Computed values

Within r2SCAN+rVV10, NOSe2 [P-1, triclinic] (at 2 GPa) is found to have a computed minimum direct band gap of 1.242 eV.
Within MACE-MPA-0 (machine-learned potential), SrNiH6 [R-3m] is found to have a Hill shear modulus of 24.25 GPa, a Hill Young's modulus EH of 61.53 GPa, an elastic modulus C11 of 90.41 GPa, an elastic modulus C12 of 32.92 GPa, an elastic modulus C13 of 27.35 GPa and an elastic modulus C33 of 55.89 GPa.
Within DFT-r2SCAN, LaO10Pd4Y3 [Pm, monoclinic] is found to have a ΔEf of -2.41 eV/atom.
Ir3MgV2 [P4/mmm, tetragonal] (on the lattice of V2Ir3Al) was studied in LAK, where its density of states within about 0.2 eV of the Fermi energy equals 0.826 states/eV per atom.
AgLaLi2P2 [P-3m1, trigonal] (+3% uniaxial strain along [0001]) was studied in DFT (LDA), where its energy difference ΔE with respect to the unstrained lattice equals 5.838 meV/atom and its uniaxial stress σ (positive in tension) equals 3.743 GPa.
Within PET-OMat-S (machine-learned potential), Ga5N4P [Imm2] is found to have a ΔEf of -0.37 eV/atom.
CScY [P2/m, monoclinic] (+0.8% uniaxial strain along [010]) was studied in PET-OMat-S (machine-learned potential), where its energy difference ΔE with respect to the unstrained lattice equals 0.544 meV/atom and its uniaxial stress σ (positive in tension) equals 1.033 GPa.
Hg4STe4Zn [Imm2, orthorhombic] was studied in DFT-PBEsol, where its Hill shear modulus equals 15.00 GPa, its Hill Young's modulus EH equals 40.63 GPa, its Voigt-Reuss-Hill Poisson ratio ν_VRH equals 0.354, its longitudinal sound velocity vl (polycrystalline) equals 2.969 km s⁻¹, its polycrystalline shear wave velocity equals 1.411 km s⁻¹ and its ΘD (elastic) equals 150.3 K.
Within r2SCAN+D3(BJ), Bi3ScS3Te3 [Pm] (remark: without LO-TO splitting) is found to have a highest phonon wavenumber at q = 0 (without LO–TO splitting) of 269 cm⁻¹.
Within r2SCAN+rVV10, Co2NiTi [P4/mmm, tetragonal] (remark: doubtful) is found to have a total magnetic moment per atom of 0.45 μ_B/atom.
Within HSE06+D3(BJ), InAl2Se3 [C2/m] is found to have a highest zone-center phonon frequency of the computed cell of 455.0 cm⁻¹.
AlMoZn2 [P4/mmm, tetragonal] (+3% shear strain between [100] and [001]) was studied in DFT (LDA) (remark: without LO-TO splitting), where its highest phonon wavenumber at q = 0 (without LO–TO splitting) equals 347 cm⁻¹.